DFT results

| compound | space group | case | theory | calculated largest eigenvalue gap in the neighborhood of the Fermi level [eV] | calculated gap between the highest occupied and lowest unoccupied levels [eV] |
|---|---|---|---|---|---|
| ordered Cd0.5Hg0.5Te | #156 | - | HSE | 0.560 | 0.560 |
| NaCdSb | P4/nmm | Hg substituting for Cd, 1 in 8 | HISS | 0.466 | 0.466 |